surface reaction Ir(CH2CHCH2)3(ads) + H(ads) → Ir(CH2CHCH2)2(ads) + CH3CHCH2(ads) on Ir(211) bearing 5.5 preadsorbed H per nm², lateral cell area: 1.82 nm²
functional: optB88-vdW//rev-vdW-DF2
remark: the same calculation in rev-vdW-DF2 missed its lab check on clean surfaces' barriers; only an estimate, as no saddle converged
activation barrier from the separately adsorbed reactants: 1.23 eV

reaction of adsorbed cyclo[C(CHCH)CH(O)CHCHCH] with adsorbed O to adsorbed cyclo[C(CHC)CH(O)CHCHCH] and OH on Rh(100)
functional: RPBE//rev-vdW-DF2
activation barrier from the separately adsorbed reactants: 0.85 eV